Computed values

O segregant at the N-terminated Rh(111)/TiN(111) coincidence interface, most stable site, one solute atom per 1.00 nm², matched at 16:13 surface cells, rotated by 13.9°, TiN strained by -0.4% and -0.4% | r2SCAN meta-GGA (remark: an idealized interface, with no sites tried inside the TiN) | shortest O-Rh distance from the solute 1.97 Å | Bader charge of the O solute -0.81 e | Voronoi volume of the O solute 12.6 Å³